At the r2SCAN meta-GGA level, a Ga atom (bonded to 4 O; 3.83 Å from the defect) at an O vacancy holding two H (charge 0; as two H on metals; the missing O was bonded to 2 In and 1 Ga; nearest metals Ga at 1.8 Å, In at 2.3 Å, Zn at 2.8 Å, In at 2.9 Å and Zn at 3.5 Å) in amorphous InGaZnO4 cooled from the melt at 270 K/ps (remark: not checked against measurements; a learned potential made the glass; includes a lasting rearrangement of the glass; with the core hole its sign may differ) shows an initial-state gallium 1s core-electron binding energy minus its mean value in the film without defects of -0.13 eV and a Ga 1s binding energy shift in the initial-state approximation, relative to the same atom without the defect of -0.12 eV.